First-principles data

Task: estimate the RPBE on rescaled rev-vdW-DF2 geometries result for P in place of one Si atom in the top plane of the Ni/Si-terminated NiSi(111) surface (axes b < a < c) (remark: the same calculation in rev-vdW-DF2 missed its lab check on pure metals).
Answer: substitution energy of P for Si (P referenced to gas-phase PH3 minus 3/2 H2, Si to solid Si) -0.35 eV and segregation energy ΔE_seg referenced to a like site 4.9 Å beneath the surface (negative values favour this site) -0.68 eV

Task: estimate the RPBE on r2SCAN geometries result for Mg substituting for Ta in amorphous Ru50Ta50 (mean over sites) (remark: not checked against measurements; a learned potential made the glass; only 2 sites gave a value).
Answer: substitution energy relative to bulk Mg and bulk Ta 0.72 eV

Q: What does rev-vdW-DF2 give for Mo(100) with one top-layer Mo atom replaced by Ru (remark: this method missed its lab check on pure metals)?
A: The substitutional energy of Ru at the Mo site (μ_Ru and μ_Mo from the pure solids) is -0.43 eV and the segregation energy ΔE_seg referenced to a like site 4.6 Å beneath the surface (negative values favour this site) is -0.83 eV.

Q: What does rev-vdW-DF2 give for Zn in place of one Si atom in the top plane of the Si-terminated PtSi(011) surface (axes b < a < c) (remark: this method missed its lab check on pure metals)?
A: The substitutional energy of Zn at the Si site (μ_Zn and μ_Si from the pure solids) is -0.13 eV and the segregation energy ΔE_seg referenced to a like site 5.1 Å beneath the surface (negative values favour this site) is -0.05 eV.

Q: What does r2SCAN+rVV10 on rescaled rev-vdW-DF2 geometries give for Cu in place of one Co atom 0.9 Å below the Co/Si-terminated CoSi(100) surface (remark: the same calculation in rev-vdW-DF2 missed its lab check on pure metals; the slab may have a lower magnetic state; the clean slab may be magnetic)?
A: The formation energy of substitutional Cu on the Co site, referenced to solid Cu and ferromagnetic solid Co is 0.73 eV.

Task: estimate the BEEF-vdW on rescaled rev-vdW-DF2 geometries result for oxygen replacing one molybdenum atom 2.3 Å below the tetragonal MoSi2(110) surface terminated by molybdenum and silicon (O relaxes off the site) (remark: the same calculation in rev-vdW-DF2 missed its lab check on pure metals).
Answer: E_f(O_Mo) referenced to H2O(g) − H2(g) and solid Mo 3.84 eV and segregation energy ΔE_seg referenced to a like site 4.6 Å beneath the surface (negative values favour this site) -0.32 eV

Task: estimate the BEEF-vdW on rescaled rev-vdW-DF2 geometries result for a substitutional Hf impurity at a lattice site 4.6 Å beneath the (100) surface of W (remark: the same calculation in rev-vdW-DF2 missed its lab check on pure metals).
Answer: substitutional energy of Hf at the W site (μ_Hf and μ_W from the pure solids) 0.20 eV

Task: estimate the BEEF-vdW on rescaled rev-vdW-DF2 geometries result for a substitutional S impurity at a lattice site 4.1 Å beneath the (111) surface of Cu (remark: the same calculation in rev-vdW-DF2 missed its lab check on pure metals).
Answer: E_f(S_Cu) referenced to H2S(g) − H2(g) and solid Cu 0.74 eV

Q: What does rev-vdW-DF2 give for substitutional C at a top-layer Al site of the Al-terminated Al3Ti(110) surface (C relaxes off the site) (remark: this method missed its lab check on pure metals)?
A: The E_sub (C from CH4(g) − 2 H2(g), Al to Al(s)) is 2.96 eV and the segregation energy ΔE_seg referenced to a like site 5.4 Å beneath the surface (negative values favour this site) is -0.41 eV.

Task: estimate the rev-vdW-DF2 result for Ti in place of one Rh atom in the top plane of the Rh(111) surface (remark: this method missed its lab check on pure metals).
Answer: substitutional energy of Ti at the Rh site (μ_Ti and μ_Rh from the pure solids) -2.26 eV and segregation energy ΔE_seg referenced to a like site 4.3 Å beneath the surface (negative values favour this site) 0.13 eV

Task: estimate the RPBE on rescaled rev-vdW-DF2 geometries result for a substitutional Pt impurity at a lattice site 1.9 Å beneath the (100) surface of Pd (remark: the same calculation in rev-vdW-DF2 missed its lab check on pure metals).
Answer: substitutional energy of Pt at the Pd site (μ_Pt and μ_Pd from the pure solids) -0.07 eV and segregation energy ΔE_seg referenced to a like site 3.9 Å beneath the surface (negative values favour this site) 0.02 eV

Q: What does RPBE on rescaled rev-vdW-DF2 geometries give for a substitutional Nb impurity at a lattice site 4.4 Å beneath the (111) surface of Ir (remark: the same calculation in rev-vdW-DF2 missed its lab check on pure metals)?
A: The substitutional energy of Nb at the Ir site (μ_Nb and μ_Ir from the pure solids) is -2.03 eV.